{"formula": "monoclinic AlGaMgS3Se", "sg": "Cm, no. 8", "xc": "SOGGA", "energy relative to the P1 ordering [meV atom⁻¹]": 15.77}
{"formula": "monoclinic SnCd2Se3S", "sg": "Cm, no. 8", "case": "Cm site ordering, fraction of unlike pairs = 50%", "xc": "HSE06", "energy relative to the P1 ordering [meV atom⁻¹]": 60.26}